B2GP-PLYP-D3(BJ)//ωB97X-D3(BJ) gives gaseous MnCp(CO)2(OH2)⁺ (doublet, cation of: aquadicarbonyl(cyclopentadienyl)manganese) an electronic energy of the sextet relative to the doublet of 0.40 eV and a ΔEel(doublet → quartet) of 0.63 eV.
r²SCAN+rVV10 predicts that the band of the bend of OH bonded to Si (5 modes per cell) at the reacting site before the step O-H* + MoO2Cl2 → O-MoO2Cl* + HCl on Si(111), with one OH on each top Si atom (1.2 nm² cell) (remark: not checked against measurements; an idealized termination) has an IR band intensity per simulation cell (electric field along the surface normal) of 150 km/mol.
DD-r²SCAN gives Fe on Ga's site next to a vacancy of Ga in wurtzite GaN (P63mc) (net spin 3 μB at charge +1 and 2 μB at charge 0) (remark: the spin is unsure; may be a broken-symmetry spin state; the carrier's state changes on the way, so the curve is extrapolated; the carrier changes its orbital on the way; such barriers missed their lab check, and real ones can be far lower) a ΔEb for e⁻ capture (Marcus), initial charge state +1 of 2.35 eV.
RPBE//r²SCAN+rVV10 predicts that the reaction Cu* + Cl* + N2H4(g) → Cu vacancy + CuCl(N2H4)(g) at a top Cu atom (originally bonded to 3 Cl) on (110) surface of CuCl (cell area 1.60 nm²) (remark: not checked against measurements; the whole slab distorted, so it may not be the real surface) has an energy of the overall reaction per atom removed of -0.01 eV.